Task: estimate the r2SCAN result for ZnMnSe2 (I-42d).
Answer: shear modulus 21 GPa and Young's modulus 56 GPa

Q: What does r2SCAN give for the (100) surface of Mn4N3 (I4/mmm)?
A: The work function is 3.51 eV.

Q: What does r²SCAN+rVV10 give for Al₂MgSe₄ (I4̄2m)?
A: The calculated band gap is 2.70 eV.

Q: What does r2SCAN give for Al₃Ge₂Sb₂ (R3)?
A: The formation energy is -0.06 eV/atom.

Task: estimate the r²SCAN+rVV10 result for Ag₃Rb₁₁O₅ (R3̄m).
Answer: density 4.67 g/cm³, energy above competing phases 39 meV/atom, cohesive energy 2.58 eV/atom and states at Fermi level 0.09 per eV per atom

Task: estimate the r2SCAN result for CeBa₂O₄ (Pbam).
Answer: bulk modulus 94 GPa

Q: What does r2SCAN give for Zr₄YN₆ (Cmcm)?
A: The volume is 12.8 Å³/atom.

Q: What does r²SCAN+U with the gap of HSE06, with independent particles give for Pd₃Cu₂O₈ (P1̄)?
A: The film's extinction coefficient k at 248 nm is 2.24 and the film's refractive index n at 248 nm is 2.64.

Task: estimate the r2SCAN result for AgNa₂PS₄ (I4̄).
Answer: calculated least direct gap 2.10 eV

Q: What does PBEsol with the coupling to phonons give for WTiC₂ (R3̄m)?
A: The Sommerfeld coefficient γ is 5.05 mJ/(mol K²).

Task: estimate the r2SCAN result for CsSiAsTe (P4̄3m).
Answer: volume 51.5 Å³/atom

Q: What does r2SCAN give for SnHfC₆ (P6₃mc)?
A: The magnetic moment is 0.00 μB/atom.

Q: What does r2SCAN give for Sn₆NaAs₇ (R3̄)?
A: The volume is 23.6 Å³/atom.

Q: What does r2SCAN give for AgCd3 (I4/mmm)?
A: The root-mean-square Fermi velocity is 13.00 10⁵ m/s, the plasma frequency along a is 8.67 eV, the plasma frequency along b is 8.67 eV and the plasma frequency along c is 8.30 eV.

Task: estimate the r²SCAN+rVV10 result for the SnCu₂CaGeTe₄(112̄0) surface (R3m).
Answer: surface energy 0.47 J/m2

Q: What does r2SCAN give for the Pt₃Na₂Sb(0001) surface (R3̄m)?
A: The surface energy is 0.71 J/m2.

Q: What does r2SCAN give for the Ti₇La₄Pb₄O₂₄(001) surface (I4/mmm)?
A: The surface energy is 0.66 J/m2.

Q: What does r2SCAN give for zirconium triselenide (P2₁/m)?
A: The electronic permittivity by r2SCAN is 9.30.

Task: estimate the r²SCAN+U result for Nb₃TaNi₄Sb₄O₂₄ (P2).
Answer: volume 11.3 Å³/atom

Task: estimate the strained cells' stresses (r²SCAN+rVV10) result for In₄S₃ (Pnnm) (temperature: 600, bands: hse06, carriers: holes, doping: 19).
Answer: longitudinal modulus, as AMSET was given it 63 GPa

Task: estimate the HSE06, on the structure from r²SCAN+U, of the electrons alone, at long wavelengths result for sodium iron phosphate (P2₁/c).
Answer: refractive index 1.556 and birefringence 0.006
In experiments on NaFePO4 (maricite, Pnma), the refractive index is 1.695 (at 589 nm).

Q: What does r²SCAN+rVV10 give for TlGa13Te20 (R3) (temperature: 300)?
A: The lattice thermal conductivity along c at 300 K by the Boltzmann equation in r2SCAN is 0.83 W/(m K).

Q: What does r2SCAN give for MoV₂H (I4̄m2)?
A: The magnetic moment is 0.00 μB/atom.

Q: What does r²SCAN+rVV10 give for Pb₈NaCs₇ (Pa3̄) (temperature: 300)?
A: The lattice thermal conductivity in its best direction at 300 K by the Boltzmann equation in r2SCAN is 0.14 W/(m K), the mean lattice thermal conductivity with one isotope of each element at 300 K by the Boltzmann equation in r2SCAN is 0.14 W/(m K), the share of the heat-carrying phonons' scattering that is by four-phonon collisions at 300 K by the Boltzmann equation in r2SCAN is 15.1 %, the free path beyond which half of the heat is carried at 300 K by the Boltzmann equation in r2SCAN is 11.3 nm, the lattice thermal conductivity along a at 300 K by the Boltzmann equation in r2SCAN is 0.14 W/(m K) and the lattice thermal conductivity along b at 300 K by the Boltzmann equation in r2SCAN is 0.14 W/(m K).

Task: estimate the r²SCAN+U result for VNi₆O₈ (Fm3̄m) (remark: the magnetic order is undecided).
Answer: largest atomic moment 1.67 μB and magnetisation 0.08 T

Q: What does r²SCAN's bands fitted to HSE06's (with spin-orbit coupling) give for Sc₂TeS (R3m)?
A: The band gap of the bands used, in HSE06 with spin-orbit coupling, negative for an overlap is -0.24 eV.

Task: estimate the PBEsol result for Be₃PtNiHf (P2₁3).
Answer: formation energy -0.71 eV/atom

Task: estimate the r²SCAN+U result for Ta₇Cu₆LuO₂₂ (C2).
Answer: density 8.34 g/cm³ and energy above competing phases 33 meV/atom

Q: What does HSE06 give for Cu₂ZrHf (P4mm)?
A: The bulk modulus in HSE06 is 122 GPa, the shear modulus in HSE06 is 56 GPa and the Young's modulus in HSE06 is 146 GPa.

Task: estimate the r²SCANh result for NbTi₃Hg₃AgO₁₂ (R3).
Answer: formation energy -2.09 eV/atom

Task: estimate the r2SCAN result for Ni₈CoFe₂ (C2/m).
Answer: volume 10.7 Å³/atom

Task: estimate the r2SCAN result for the AlCdGe₃Si₃AsS(0001) surface (R3m) (remark: may be polar).
Answer: surface energy 0.87 J/m2